Zr4Fe2Pt2Sb3As (C2) by MACE-MPA-0 (machine-learned potential) → V/N 19.7 Å³/atom
AlFe2GaH12K2 (C2) by SevenNet-l3i5+D3(BJ) (machine-learned potential) (remark: doubtful: it relaxed to a cell whose proportions differ from the given one's by over 8%) → V/N 10.2 Å³/atom